First-principles data

crystal  space group  system  functional  remark  result
Al4NiPtRu2  P4mm  Pd_{Ru} (14-fold site), 1 in 8  DFT-PBEsol  doubtful  DOS within ~0.4 eV of EF 0.383 states/eV per atom
Pd4Lu3  R-3  -  r2SCAN+D3(BJ)-ATM+SOC  -  DOS within ~0.4 eV of EF 0.444 states/eV per atom
AuPd7  Fm-3m  Co_{Pd} (next to 2 Au and 10 Pd), 1 in 28  DFT-PBEsol  -  DOS within ~0.4 eV of EF 1.464 states/eV per atom; spin polarisation of the electronic states near the Fermi level -17.34 %; M_tot per cell 9.017 μ_B; maximum local spin moment 2.253 μ_B
Co5Ge3  Cmmm  neutral Ge_{Co} (next to 7 Co and 6 Ge), 32-atom cell  DFT (r2SCAN)  -  DOS within ~0.4 eV of EF 0.568 states/eV per atom; spin polarisation of the electronic states near the Fermi level 4.06 %; maximum local spin moment 1.136 μ_B
Al2CuHf  P4/mmm  -  HISS  -  DOS within ~0.4 eV of EF 0.264 states/eV per atom
LaAg8Zn4  I4/mmm  -  DFT (r2SCAN)  -  DOS within ~0.4 eV of EF 0.386 states/eV per atom
Sr3Pd4Sb4  Immm  neutral Pd vacancy (3-fold site), 33-atom cell  DFT (r2SCAN)  -  DOS within ~0.4 eV of EF 0.455 states/eV per atom
NbZrGe2Sb2  P4mm  -  AM05  -  DOS within ~0.4 eV of EF 0.318 states/eV per atom
Zr2BTe  P63/mmc  Br substituting for Te, 12.5% Br  DFT (r2SCAN)  -  DOS within ~0.4 eV of EF 0.408 states/eV per atom
Co2Pt4AuCu  P4mm  Fe substituting for Co (site 2 of 2), 25% Fe  DFT-PBEsol  -  DOS within ~0.4 eV of EF 0.904 states/eV per atom; spin polarisation of the electronic states near the Fermi level -31.58 %; M_tot per cell 10.82 μ_B; maximum local spin moment 3.043 μ_B
MoTi4  P-1  neutral Ti_{Mo}, 30-atom cell  r2SCAN+SOC  -  DOS within ~0.4 eV of EF 1.309 states/eV per atom
La3Ga3Al8  Immm  -  SG4  -  DOS within ~0.4 eV of EF 0.360 states/eV per atom
Fe3UB2  P6/mmm  neutral Va_{U}, 36-atom cell  DFT-PBEsol  doubtful  DOS within ~0.4 eV of EF 0.961 states/eV per atom; M_tot per cell 0.887 μ_B; maximum local spin moment 0.683 μ_B
InPt4  C2/c  -  DFT (r2SCAN)  -  DOS within ~0.4 eV of EF 0.585 states/eV per atom
A15 Ta3Au  Pm-3n  -  DFT-PBEsol  -  DOS within ~0.4 eV of EF 1.110 states/eV per atom
NiRhInCo5  Pm  -  DFT-PBEsol  -  DOS within ~0.4 eV of EF 1.109 states/eV per atom; spin polarisation of the electronic states near the Fermi level -56.25 %; maximum local spin moment 1.760 μ_B; mixing energy relative to Co5In2Ni and Co5Rh2Ni in the R3m structure -103.4 meV per atom